| crystal | symmetry | case | functional | result |
|---|---|---|---|---|
| Zr2PtGe2 (zirconium platinum germanide) | P4/mbm | - | DFT-r2SCAN | lattice constant a 6.567 Å; lattice constant c 4.125 Å |
| LaBiTe (lanthanum bismuth telluride) | P4/nmm | - | DFT-r2SCAN | lattice constant a 4.503 Å; lattice constant c 9.774 Å |
| Zr2Sc16As6P9S3 | P1 | far pair | r²SCAN+SOC | density of states within about 0.4 eV of the Fermi level 0.266 states/eV per atom |
| Pd3S (palladium sulfide) | Cmcm | P_S, 25% P substitution | optPBE-vdW | density of states within about 0.4 eV of the Fermi level 0.593 states/eV per atom |